Calculated properties

formula	space group	system	method	result	measured
magnesium aluminium oxide spinel	Fd-3m	+1.5% uniaxial strain along [111], other dimensions held	GGA-PBEsol	reflectance at 589 nm 8.034 %; refractive index at 589 nm 1.791; extinction coefficient at 589 nm 0.000; refractive index at 193 nm 2.036; extinction coefficient at 193 nm 0.223	unstrained MgAl2O4 (spinel, Fd-3m): refractive index = 1.72 (visible light)
Ag2GeSiTe4	Aem2	-	MACE-MPA-0 (machine-learned potential)	highest zone-centre vibration of the computed cell 288.8 cm⁻¹; energy relative to the Fmm2 order 13.86 meV/atom	-